Calculated properties

- (010)-oriented GaAl₂P₂Sb surface [Cm, #8], 10.0 Å slab: optB86b-vdW theoretical smallest direct gap 1.041 eV